First-principles data

## KBaSrYTi4O12 [Pmm2]
HSE results
volume per atom: 12.9 Å³ per atom

## SbB3O6 [Cmc2_1, orthorhombic]
r²SCAN results
volume per atom: 13.0 Å³ per atom

## AgTa3V2O13 [R-3c, rhombohedral]
r2SCAN+rVV10 results
volume per atom: 12.1 Å³ per atom

## Pt4Ge8P [Pm-3m, cubic]
r²SCAN results
volume per atom: 17.9 Å³ per atom

## PdAuBi3 [Pm, monoclinic]
r2SCAN+rVV10 results
volume per atom: 25.3 Å³ per atom

## LiCo4P12 [Im-3, cubic]
r²SCAN results
volume per atom: 13.5 Å³ per atom

## Cs3LiGe4O10 [P-42_1m, tetragonal]
HSE results
volume per atom: 20.1 Å³ per atom

## Mo3NiPt2 [Cmmm, orthorhombic]
r²SCAN results
volume per atom: 14.5 Å³ per atom

## Ta8SbSe [P4mm]
r²SCAN results
volume per atom: 19.3 Å³ per atom

## Mo3IrZn [Cmmm, orthorhombic]
r²SCAN results
volume per atom: 14.9 Å³ per atom

## NaAuSc6I12 [R-3]
r2SCAN+rVV10 results
volume per atom: 33.2 Å³ per atom

## Cu11Mg4Sn4SbPo4Te16 [I-42m, tetragonal]
r2SCAN+rVV10 results
volume per atom: 29.7 Å³ per atom